Calculations on the (001) orthorhombic VW₂Si₆ surface [No. 21] (19.3 Å film) with optB88-vdW yield a density of states within about 0.2 eV of the Fermi level of 0.406 states/eV per atom. With r2SCAN+rVV10, we obtain for the (0001) rhombohedral IrCo₂Al₄ surface [No. 166] (12.9 Å film) a density of states within about 0.2 eV of the Fermi level of 0.587 states/eV per atom.